DFT-r2SCAN gives BiInTe (space group #62) a r2SCAN electron-phonon coupling constant λ at a doping of 0.1 electrons per atom of 1.56, a r2SCAN logarithmically averaged phonon energy ħω_log with 0.1 added electrons per atom of 4.1 meV, a Tc (anisotropic, r2SCAN, 0.1 e⁻/atom doping) of 6.3 K and a r2SCAN-calculated critical temperature for superconductivity at an electron doping level of 0.1 per atom of 6.1 K.

DFT-r2SCAN gives BaLa2O4 (space group Fd-3m) a r2SCAN electron-phonon coupling constant λ at a doping of 0.1 electrons per atom of 1.21, a r2SCAN logarithmically averaged phonon energy ħω_log with 0.1 added electrons per atom of 13.2 meV, a Tc (anisotropic, r2SCAN, 0.1 e⁻/atom doping) of 14.5 K and a r2SCAN-calculated critical temperature for superconductivity at an electron doping level of 0.1 per atom of 14.2 K.